Calculated properties

rSCAN run on Cr₃Pd (space group Pm3̄n, cubic) (remark: doubtful: it includes the strain energy of another functional's geometry) finished: energy of formation = 0.5 eV per atom
MACE-MPA-0 (machine-learned potential) run on ZrNi₂Cd₅ (space group I4/mmm, tetragonal) finished: energy of formation = 0.0 eV per atom
WC run on SrNbPS₂ (space group P4/mmm, tetragonal) (remark: doubtful: it includes the strain energy of another functional's geometry) finished: energy of formation = -1.1 eV per atom
vdW-DF2 run on FeIn₂S₄ (space group I4̄, tetragonal) (remark: doubtful: it includes the strain energy of another functional's geometry) finished: energy of formation = -0.6 eV per atom